Calculated properties

r²SCAN+D3(BJ)-ATM gives TaLiF₆ (Fm-3m) (in the LiVF₆ lattice) (remark: without LO-TO splitting) a highest optical phonon frequency at Γ of 769 1/cm.